Simulation summary

ordered Hf0.5Zr0.5S1.5Se0.5 in Pm, under uniaxial strain of -1% in the [001] direction / GLLB-SC / computed energy gap 1.7 eV
CsCl-type KH in Pm-3m, -2.4% biaxial strain in the (001) plane / DFT (LDA) / strain energy per atom 4.017 meV atom⁻¹ / half-trace of the in-plane stress tensor (compression negative) -1.654 GPa
ordered Sn0.75Ge0.25S2 in P1 / DFT-HSE06 / highest phonon frequency at q = 0 for the cell used in the calculation 424.6 1/cm / mixing enthalpy with respect to P21 SnS2 and P21 GeS2 -5.715 meV atom⁻¹
Sc2O2S in P-3m1 / DFT-HSE06 / computed Eg^dir 3.931 eV / hole effective mass mh* harmonically averaged over directions 0.684 m_0